Simulation summary

intermediate complex on the reactant side of the transition state for the gas-phase insertion SiCl(CH$_3$)$_3$ + GeH$_2$ → CH$_3$GeH$_2$SiCl(CH$_3$)CH$_3$, spin-zero state by PW6B95-D3(BJ)//ωB97X-D3(BJ) (remark: not checked against measurements) => 298 K enthalpy referenced to the isolated reactants -45.5 kJ/mol
reactant complex of the gas-phase abstraction Ru(cymene)(chd) + CH3 → Ru(cyclo[C(C(CH3)2)CHCHC(CH3)CHCH])(chd) + CH4, doublet; chd: 1,3-cyclohexadiene, cymene: p-cymene by ωB97M-V//ωB97X-D3(BJ) (remark: not checked against measurements) => 298 K enthalpy referenced to the isolated reactants -6.5 kJ/mol
entrance-channel complex of the gas-phase TaH$_2$Br$_3$ + AlH$_3$ → TaH$_3$Br$_2$ + AlH$_2$Br exchange reaction, spin-zero state by ωB97M-V//ωB97X-D3(BJ) (remark: not checked against measurements) => 298 K enthalpy referenced to the isolated reactants -133.6 kJ/mol
AlH(CH$_3$)$_2$···(CH$_3$)$_3$CNH$_2$ reactant complex on the gas-phase protonolysis pathway to Al((CH$_3$)$_3$CNH)(CH$_3$)$_2$ + H$_2$, spin-zero state by PW6B95-D3(BJ)//ωB97X-D3(BJ) (remark: not checked against measurements) => 298 K enthalpy referenced to the isolated reactants -115.9 kJ/mol
In(CH$_3$)(NH$_2$)$_2$···NH$_3$ precursor complex on the gas-phase protolysis pathway to In(NH$_2$)$_3$ + CH$_4$, spin-zero state by PBE0-D3(BJ)//ωB97X-D3(BJ) (remark: not checked against measurements) => 298 K enthalpy referenced to the isolated reactants -63.9 kJ/mol
an intermediate of the gas-phase ligand exchange Co(acac)2 + SiCl4 → Co(acac)Cl + SiCl3OC(CH3)(CHC(CH3)(O)), quartet, with both the old and the new bonds; acac: acetylacetonate by r²SCAN-D4//ωB97X-D3(BJ) (remark: not checked against measurements) => 298 K enthalpy referenced to the isolated reactants 13.6 kJ/mol
Al(NH$_2$)$_2$F···NH$_3$ precursor complex on the gas-phase protolysis pathway to Al(NH$_2$)$_3$ + HF, spin-zero state by ωB97M-V//ωB97X-D3(BJ) (remark: not checked against measurements) => 298 K enthalpy referenced to the isolated reactants -100.8 kJ/mol
intermediate in the gas-phase exchange of ligands between Co(CH$_2$CHCH$_2$)(CO)$_3$ and AlH(CH$_3$)$_2$ to give CoH(CO)$_3$ and Al(CH$_2$CHCH$_2$)(CH$_3$)$_2$, S = 0, old bonds retained and new bonds formed, not on the reaction path by PBE0-D3(BJ)//ωB97X-D3(BJ) (ωB97X-V for some structures) (remark: not checked against measurements) => 298 K enthalpy referenced to the isolated reactants -58.4 kJ/mol